Simulation summary

cubic InP (110) with a monoclinic BiScO3 (010) overlayer | r²SCAN+rVV10 with HSE06 band edges | valence band offset (BiScO3 relative to InP) -2.11 eV | conduction band offset (BiScO3 relative to InP) 0.0922 eV
monoclinic BiVO4 (11-1) with a monoclinic PrNbO4 (110) overlayer | r²SCAN+rVV10 with HSE06 band edges (remark: 4f levels left out) | valence band offset (PrNbO4 relative to BiVO4) -0.882 eV | conduction band offset (PrNbO4 relative to BiVO4) 1.22 eV
cubic AlP (100) with a hexagonal KSnAs (10-10) overlayer | r²SCAN+rVV10 with HSE06 band edges | valence band offset (KSnAs relative to AlP) 1.93 eV | conduction band offset (KSnAs relative to AlP) 0.527 eV
cubic ZnSe (111)A with a trigonal SnSe2 (0001) overlayer | r²SCAN+rVV10 with HSE06 band edges | valence band offset (SnSe2 relative to ZnSe) -0.886 eV | conduction band offset (SnSe2 relative to ZnSe) -1.96 eV